DFT results

Q: What does HSE06 on r2SCAN geometries give for an O atom (bonded to 3 In and 1 Ga; 3.37 Å from the defect) at an O vacancy holding two H (charge +2; as one H on metal and a hydroxyl; the missing O was bonded to 1 In and 2 Ga; nearest metals Ga at 1.9 Å, Ga at 2.1 Å, In at 2.3 Å, Zn at 2.9 Å and Zn at 3.1 Å) in amorphous InGaZnO4 (remark: such values missed their lab check; a learned potential made the glass; includes a lasting rearrangement of the glass)?
A: The ¹⁷O quadrupolar coupling constant C_Q is 2.40 MHz.

Task: estimate the LAK on r2SCAN geometries result for an O atom (of a hydroxyl; neighbours Ga at 1.90 Å (which has 4 O), Zn at 1.99 Å (4 O); H at 0.966 Å; 0.97 Å from the defect) at interstitial H (charge +1; as a hydroxyl; nearest metals Ga at 2.4 Å, Zn at 2.5 Å, Zn at 2.6 Å, Zn at 3.1 Å and Ga at 3.2 Å) in amorphous 5:1:3 indium-gallium-zinc oxide (remark: such values missed their lab check; a learned potential made the glass; includes a lasting rearrangement of the glass; the sign means little, as η is near 1).
Answer: ¹⁷O quadrupolar coupling constant C_Q -7.18 MHz and quadrupolar asymmetry parameter ηQ 0.94

Q: What does LAK on r2SCAN geometries give for an O atom (bonded to 4 In; 2.67 Å from the defect) at interstitial H (charge -1; as H on metal; nearest metals In at 2.0 Å, In at 2.0 Å, In at 2.7 Å, In at 3.1 Å and In at 3.2 Å) in amorphous indium zinc oxide with an atomic In:Zn ratio of 5:1 (remark: such values missed their lab check; a learned potential made the glass; usually not the lowest form at this charge; includes a lasting rearrangement of the glass)?
A: The ¹⁷O quadrupolar coupling constant C_Q is 2.81 MHz.

Q: What does r2SCAN give for an O atom (bonded to 1 In and 2 Ga; 3.06 Å from the defect) at an O vacancy (charge 0; the missing O was bonded to 1 In and 2 Ga; nearest metals In at 1.6 Å, Ga at 1.7 Å, Ga at 2.9 Å, In at 3.1 Å and Zn at 3.4 Å) in amorphous 1:2:1 indium-gallium-zinc oxide (remark: such values missed their lab check; a learned potential made the glass; includes a lasting rearrangement of the glass)?
A: The ¹⁷O quadrupolar coupling constant C_Q is 4.74 MHz and the quadrupolar asymmetry parameter ηQ is 0.83.

Task: estimate the r2SCAN result for an O atom (bonded to 3 Ga at 1.84 to 1.97 Å) in amorphous Ga2O3 (defect-free, quenched sample 3) (remark: such values missed their lab check; a learned potential made the glass).
Answer: ¹⁷O quadrupolar coupling constant C_Q 5.58 MHz and quadrupolar asymmetry parameter ηQ 0.53

Q: What does r2SCAN give for an O atom (bonded to 3 In and 1 Zn; 2.68 Å from the defect) at an O vacancy holding one H (charge +1; as H on metal; the missing O was bonded to 3 In and 1 Ga; nearest metals In at 2.1 Å, Ga at 2.2 Å, In at 2.3 Å, In at 2.7 Å and Zn at 3.0 Å) in amorphous 4:1:1 indium-gallium-zinc oxide (remark: such values missed their lab check; a learned potential made the glass)?
A: The ¹⁷O quadrupolar coupling constant C_Q is 2.27 MHz and the quadrupolar asymmetry parameter ηQ is 0.86.

Q: What does r2SCAN give for an O atom (bonded to 1 In and 2 Zn; 3.02 Å from the defect) at an O vacancy (charge 0; the missing O was bonded to 1 In, 1 Ga and 1 Zn; nearest metals Ga at 1.5 Å, Zn at 1.7 Å, In at 2.4 Å, Zn at 3.2 Å and In at 3.7 Å) in amorphous In-Ga-Zn oxide (In:Ga:Zn = 5:1:6) (remark: such values missed their lab check; a learned potential made the glass; the sign means little, as η is near 1)?
A: The ¹⁷O quadrupolar coupling constant C_Q is 2.43 MHz and the quadrupolar asymmetry parameter ηQ is 0.99.

Q: What does LAK on r2SCAN geometries give for an O atom (bonded to 2 In and 1 Ga; 2.65 Å from the defect) at an O vacancy holding one H (charge +1; as H on metal; the missing O was bonded to 3 In and 1 Ga; nearest metals In at 2.1 Å, Ga at 2.1 Å, In at 2.4 Å, In at 2.6 Å and In at 3.3 Å) in amorphous indium gallium oxide with an atomic In:Ga ratio of 2:1 (remark: such values missed their lab check; a learned potential made the glass)?
A: The ¹⁷O quadrupolar coupling constant C_Q is 3.36 MHz.